First-principles data

H-transfer step from adsorbed CH<sub>3</sub>C to the Rh(111) surface, CH<sub>3</sub>C* → CH<sub>2</sub>C* + H* by harmonic transition-state theory on RPBE//rev-vdW-DF2 -> decadic logarithm of the forward rate coefficient in s⁻¹ at 200 °C 2.5, decadic logarithm of the forward rate coefficient in s⁻¹ at 300 °C 4.3, decadic logarithm of the forward rate coefficient in s⁻¹ at 400 °C 5.5, common logarithm of the rate constant of the back reaction in s⁻¹ per site, at 300 °C and unit coverages 7.5
bare Ag(111), ordered monolayer of the thiol C4H10S (R-SH → RS* + ½ H2, R = butyl), 5.56 molecules per nm², 2 per cell by optB88-vdW on rev-vdW-DF2 geometries (remark: not checked against measurements; noisy by about 0.05 eV) -> bare-substrate work function 4.79 eV
ScAl7N8 (Cm), Hf on Al's site, an ordered alloy, on the 2a site with 4 N neighbours at a mean 1.91 Å by HSE06 hybrid DFT (remark: a lower state may be missing; a further charge may be stable; this method missed its lab check) -> most positive stable charge 1 e, lowest value of q among the stable charge states -1 e
a-Si<sub>3</sub>N<sub>4</sub> with 4.3 NH<sub>2</sub>/nm² and 4.3 NH/nm², tetrakis(dimethylamido)zirconium adsorbed, 1.16 nm² periodic slab, gas held at 10 Pa by transition-state theory on rev-vdW-DF2//r2SCAN+rVV10 (remark: not checked against measurements; one patch of a glass that a learned potential made; the slab has a lower form) -> log10 θ<sub>eq</sub> of the intact molecule at 250 °C, neglecting reactions -8.2
substitutional vanadium at the Mo site with an adjacent H adatom in free-standing monolayer 2H-MoTe<sub>2</sub> by r2SCAN+rVV10 -> stable charge state at midgap Fermi level 0.00 e
CoSi (P213), (201) surface, outer planes as cut: Si/Co/Co/Co at depths of 0.0/0.2/0.3/0.8 Å by rev-vdW-DF2 (remark: not checked against measurements) -> E<sub>surf</sub> (at mid-range chemical potentials) 2.9 J m⁻², E<sub>surf</sub> (Si-poor limit) 2.8 J m⁻², E<sub>surf</sub> (Si-rich limit) 3.1 J m⁻²
polar orthorhombic (Pca21) ZrO2 with Yb on 12.5% of the cation sites and compensating vacancies on 3.12% of the O sites, stress-free, one quasi-random Zr28Yb4O62 cell by DFT-LDA (remark: the polar phase is strongly distorted; linear only in small fields; the atoms moved further after the cell was relaxed, which leaves some stress) -> average clamped static dielectric constant 34.2, static relative permittivity ε<sub>r</sub> along the long axis a at constant strain 22.3, κ along b (static, fixed strain) 27.8, ε<sub>cc</sub>(0) at fixed strain, c being the polar axis 52.4
a-InGaZnO<sub>4</sub> model prepared by cooling at 3 K/ps, O atom (bonded to 2 Ga and 2 Zn; 3.10 Å from the defect) at an O vacancy holding two H (charge +2; as one H on metal and a hydroxyl; the missing O was bonded to 1 In, 1 Ga and 1 Zn; nearest metals In at 2.0 Å, Ga at 2.0 Å, Zn at 2.5 Å, Zn at 2.9 Å and Ga at 2.9 Å) by r2SCAN meta-GGA (remark: not checked against measurements; a learned potential made the glass; without the cell's charged background, about 0.2 eV higher per unit of positive charge; with the core hole its sign may differ) -> initial-state chemical shift of the O 1s binding energy from its mean in the defect-free film 0.06 eV, initial-state chemical shift of the O 1s XPS binding energy from the same atom's defect-free value 0.02 eV
diamond cubic silicon (#227), boron–chromium defect pair (B<sub>Si</sub>–Cr<sub>i</sub>), charge 0, spin 5/2, about C3v symmetry, nucleus: Si with 1 B at 2.07 Å and 3 Si at 2.39 Å, 4.31 Å from the atom with the most spin by r2SCAN on HSE06 geometries (remark: the isotropic part lacks core polarization) -> isotropic hyperfine interaction with the ²⁹Si nucleus -4.57 MHz, silicon-29 dipolar hyperfine coupling constant (A∥ − A<sub>iso</sub>)/2 -0.12 MHz
4H-silicon carbide, phosphorus–nitrogen defect pair (P<sub>C</sub>–N<sub>i</sub>), 4H polytype, charge 0, C1 symmetry, further mode above the host's phonon bands: the only one, largest on a C with 4 Si as neighbours by r2SCAN meta-GGA -> harm. freq. 992 cm^-1
amorphous Al<sub>2</sub>O<sub>3</sub> with 7.2 OH per 100 Å² of surface, reaction [C4H9O3P]H* + MoOCl4 → [C4H9O3P]MoOCl3* + HCl at a full inhibitor layer of butylphosphonic acid (bound by BuPO3H2 + OH* → PC4H10O3* + H2O; 5.4 per nm²), less one molecule per cell,, 1.11 nm² periodic slab, gas held at 10 Pa by transition-state theory on optB88-vdW//r2SCAN+rVV10 (remark: not checked against measurements; one patch of a glass that a learned potential made; the reference layer relaxed to a lower form; the slab has a lower form; with estimated vibrations) -> Arrhenius E<sub>a</sub> of the reaction from the adsorbed state at 400 °C 1.04 eV, log10 of the rate constant from the adsorbed state in s⁻¹ at 400 °C 4.2, log10 of the reactive sticking probability at 400 °C -5.2
wurtzite GaN with B on 8.33% of the cation sites, (0001) film at 0% biaxial strain, one quasi-random Ga44B4N48 cell, uniform polarization reversal through the layered hexagonal structure by r2SCAN meta-GGA -> half of the polarisation reversal 2P_s along the c-axis 137.6 μC/cm2
the reaction CCHCC* → CHC* + C2* on Co(0001) by harmonic transition-state theory on r2SCAN+rVV10//rev-vdW-DF2 (remark: the same calculation in rev-vdW-DF2 missed its lab check on barriers; its magnetic state may differ from rev-vdW-DF2's) -> decadic logarithm of the forward rate coefficient in s⁻¹ at 200 °C 1.2, decadic logarithm of the forward rate coefficient in s⁻¹ at 300 °C 3.4, decadic logarithm of the forward rate coefficient in s⁻¹ at 400 °C 4.9, common logarithm of the rate constant of the back reaction in s⁻¹ per site, at 300 °C and unit coverages 3.3
Ga-Zn-O in the amorphous phase (Ga:Zn at. ratio 5:1), Ga atom (neighbours O at 1.82, 1.84, 1.87 and 1.88 Å; nearest metal Ga at 3.08 Å; 4.63 Å from the defect) at an O vacancy (charge +1; the missing O was bonded to 3 Ga; nearest metals Ga at 1.8 Å, Ga at 2.1 Å, Ga at 2.6 Å, Ga at 3.1 Å and Ga at 3.1 Å) by HSE06 on r2SCAN geometries (remark: a learned potential made the glass; this form is never the stable one in HSE06) -> atomic s spin population ρ<sub>s</sub> in the PAW sphere 0.004 electrons, p-orbital spin population in the atom's PAW sphere 0.003 electrons, d spin density integrated over the atom's PAW sphere 0.000 electrons
LaScO<sub>3</sub> (perovskite), coherently strained (001) film, biaxial ε<sub>∥</sub> = -3%, P21/m symmetry, referred to pseudocubic axes with b ≥ a by PBEsol on r2SCAN+rVV10 geometries (remark: not checked against measurements) -> a-axis Born effective charge averaged over the O atoms -2.82 e, average Born effective charge of O along the b axis -2.70 e, ⟨Z*<sub>cc</sub>⟩ of O -2.76 e
zinc blende Al0.67Sc0.33N with Y on 12.5% of the cation sites, stress-free, one quasi-random Al26Sc16Y6N48 cell by DFT (PBEsol) (remark: not checked against measurements) -> ΔE relative to wurtzite 143.5 meV per formula unit
SiCl_ads + H_ads -> HCl_ads + Si_ads on NiSi<sub>2</sub>(111) (Si-terminated) by optB88-vdW//rev-vdW-DF2 (remark: not checked against measurements) -> energy of reaction with all species adsorbed separately 0.84 eV
the gas-phase dissociation PdBr → Pd + Br by B2GP-PLYP-D3(BJ)//ωB97X-D3(BJ) (remark: not checked against measurements; includes a large, rough spin-orbit shift) -> bond dissociation energy at 0 K 2.33 eV
bare TiN(100), bis(tert-butylimido)bis(dimethylamido)molybdenum adsorbed on a full inhibitor layer of aniline (bound by aniline → C6H6N* + ½ H2; 4.5 per nm²), less one molecule per cell,, 1.78 nm² cell by optB88-vdW//r2SCAN+rVV10 (remark: not checked against measurements) -> ΔE<sub>ads</sub> for the molecularly adsorbed state (negative = stable) -1.02 eV
N-doped amorphous In-Zn-O (one N_O, In:Zn = 1:5) by HSE06 (relaxed in HSE06) (remark: a learned potential made the glass; not checked against measurements, and a related check on crystals missed) -> standard deviation over sites of the effective correlation energy U 0.31 eV
an extra Cu atom in organosilicate glass (SiCOH) with two methyl groups to three Si, Fermi level at mid-gap by HSE06 on r2SCAN geometries (remark: not checked against measurements; the glass is a bond-switching model) -> energetically favored charge state 1 e
the gas-phase ligand exchange WOF4 + AlH3 → WH(O)F3 + AlH2F by ωB97X-D3(BJ) -> r(W–H) for the bond formed in the first product 1.71 Å, Mayer bond order of the new W-H bond in the first product 0.94, Hirshfeld charge q(W) in the first product 0.90 e, length of the new aluminum–fluorine bond in the second reaction product 1.66 Å, BO_Mayer(Al–F) of the new bond in product 2 1.08, Hirshfeld partial charge q(Al) in the second product 0.61 e
amorphous HfO<sub>2</sub> with 6.7 OH per 100 Å² of surface, reaction [C5H7O2]* + HfI4 → I* + [C5H7O2]HfI3* at a full inhibitor layer of acetylacetone (enol) (bound by Hacac + OH* → C5H7O2* + H2O; 3.3 per nm²), less one molecule per cell,, in-plane cell area 1.19 nm² by optB88-vdW//r2SCAN+rVV10 (remark: not checked against measurements; one patch of a glass that a learned potential made) -> E(adsorbed products) − E(separated reactants) 0.04 eV
transfer of a 1,3-cyclohexadiene ligand from adsorbed RuO(chd) to the Ru(10-15) surface to leave adsorbed RuO, chd: 1,3-cyclohexadiene by optB88-vdW//rev-vdW-DF2 (remark: the same calculation in rev-vdW-DF2 missed its lab check) -> activation energy from the adsorbed reactant 0.43 eV